Computed values

At the transition-state theory on rev-vdW-DF2//r²SCAN+rVV10 (no better than guessing on published processes) level, the initial uptake of bis(N,N'-diisopropylacetamidinato)manganese with no inhibitor on bare TiN(100) versus amorphous Si3N4 with 4.3 NH2 and 4.3 NH per nm² (precursor at 10 Pa) (remark: this method missed its lab check on sticking probabilities; first steps on ideal surfaces, not a film's selectivity; one patch of a glass that a learned potential made; the limits are for a further step that takes 1 s or no time; the slab has a lower form; this approach missed its lab check on selectivity; uptake on Si3N4 may be too high; uptake on TiN(100) may be too high) shows a lower limit of log10 of the uptake rate on TiN(100) over that on Si3N4 at 350 °C of 0.4 and an upper bound on log10(r_TiN(100)/r_Si3N4) at 350 °C of 2.1.